Computed values

crystal  space group  theory  shear modulus (Hill average) [GPa]  Young's modulus (Hill average) [GPa]  elastic constant C11 [GPa]  elastic constant C12 [GPa]  elastic constant C13 [GPa]  elastic constant C33 [GPa]
Ga₃As₂Sb  I4̄m2  DFT-PBE  35.02  86.41  106.0  19.06  37.31  87.45